DFT results

According to r2SCAN, Nb₁₀Si₆B in P3̄1m, No. 162 has a plasma frequency of 3.10 eV, a rms Fermi velocity of 3.78 ×10⁵ m/s, a resistivity times mean free path of 20.4 ×10⁻¹⁶ Ω m², a lowest plasma frequency of 2.98 eV, a highest plasma frequency of 3.15 eV and a resistivity times mean free path along best axis of 19.7 ×10⁻¹⁶ Ω m². At the r²SCAN+rVV10 level, NbTe3 in Cmcm shows a plasma frequency of 3.75 eV, a rms Fermi velocity of 6.48 ×10⁵ m/s, a resistivity times mean free path of 25.6 ×10⁻¹⁶ Ω m², a lowest plasma frequency of 1.47 eV, a highest plasma frequency of 5.75 eV and a resistivity times mean free path along best axis of 12.9 ×10⁻¹⁶ Ω m². At the r2SCAN level, the Ni-Rh-Cu-Al compound NiRh₄CuAl₂ in P4/mmm, No. 123 shows a plasma frequency of 4.82 eV, a rms Fermi velocity of 5.08 ×10⁵ m/s, a resistivity times mean free path of 12.4 ×10⁻¹⁶ Ω m², a lowest plasma frequency of 4.62 eV, a highest plasma frequency of 4.92 eV and a resistivity times mean free path along best axis of 11.8 ×10⁻¹⁶ Ω m². According to r2SCAN, Sr₂Pd₄Sb₃P in P4̄m2, No. 115 has a plasma frequency of 3.95 eV, a rms Fermi velocity of 5.44 ×10⁵ m/s, a resistivity times mean free path of 19.5 ×10⁻¹⁶ Ω m², a lowest plasma frequency of 2.29 eV, a highest plasma frequency of 4.56 eV and a resistivity times mean free path along best axis of 14.9 ×10⁻¹⁶ Ω m².